Calculated properties

Compound	Symmetry	Case	Method	Volume [Å3/atom]
CaLaGaSn intermetallic	No. 38	-	PET-MAD-S 1.6 (machine-learned potential)	29.3
URuB4	Cmmm	+3% uniaxial strain along [001]	r2SCAN+rVV10	10.1
LuGa2Al4P7	Imm2	at 0.5 GPa	PBEsol	21.3
SnGeSeTe	No. 160	+3% [0001] uniaxial strain	LDA	26.3
Mg2ZrRh4Ge (magnesium zirconium rhodium germanide)	No. 123	-	r²SCAN	15.0
H4NiO2F2	C2/m	-	rev-vdW-DF2	8.1
MoCr4Al	F-43m	-	MS1	12.5
Rb2ZnHgF6 (rubidium zinc mercury fluoride)	No. 225	-	HSE12	16.3